[r2SCAN meta-GGA] CuMgAs (#156), V(As) (q = 0) center (next to 6 Cu and 1 Mg), supercell of 54 atoms (remark: doubtful: the average over energy may be far from the value at the Fermi level itself, and can even change the other way): electronic DOS in a window of about ±0.4 eV centered on the Fermi energy = 0.130 states/eV per atom
[HSE06 hybrid DFT] Ga2PtIrBa (#129), Pt(Ir) (q = 0) center, supercell of 30 atoms: electronic DOS in a window of about ±0.4 eV centered on the Fermi energy = 0.357 states/eV per atom
[r2SCAN meta-GGA] Ti3ZrC3N (#160), V(C) (q = 0) center (site 1 of 3), supercell of 32 atoms: electronic DOS in a window of about ±0.4 eV centered on the Fermi energy = 0.243 states/eV per atom
[r2SCAN meta-GGA] Ca6Pt5Au (Immm): electronic DOS in a window of about ±0.4 eV centered on the Fermi energy = 0.211 states/eV per atom
[r2SCAN meta-GGA] Sn4Rh6La (#187), Pt(Rh) center (12-fold site), 1 out of 18: electronic DOS in a window of about ±0.4 eV centered on the Fermi energy = 0.451 states/eV per atom
[HSE06 hybrid DFT] Pd2GeSi (P4mm), Ag substituting for Pd (10-fold site), 1 in 16: electronic DOS in a window of about ±0.4 eV centered on the Fermi energy = 0.263 states/eV per atom
[rMS-RPBEl] Y4Ru3In (P4/mmm), Ge substituting for In, 1 in 4: electronic DOS in a window of about ±0.4 eV centered on the Fermi energy = 0.551 states/eV per atom
[HSE06 hybrid DFT] OsPbO3 (#141): electronic DOS in a window of about ±0.4 eV centered on the Fermi energy = 0.443 states/eV per atom
[HSE06 hybrid DFT] InZr6Hf (#123), In(i) (q = 0) center, supercell of 32 atoms: electronic DOS in a window of about ±0.4 eV centered on the Fermi energy = 0.863 states/eV per atom
[HSE06 hybrid DFT] Nb5WC3N3 (P3m1), neutral N vacancy (site 1 of 3), 48-atom cell: electronic DOS in a window of about ±0.4 eV centered on the Fermi energy = 0.278 states/eV per atom
[GGA-PBEsol] In2La6N (#225), As(N) center, 1 out of 4: electronic DOS in a window of about ±0.4 eV centered on the Fermi energy = 1.062 states/eV per atom
[MS-B86bl] Ga2Zn2Cu7 (#44): electronic DOS in a window of about ±0.4 eV centered on the Fermi energy = 0.270 states/eV per atom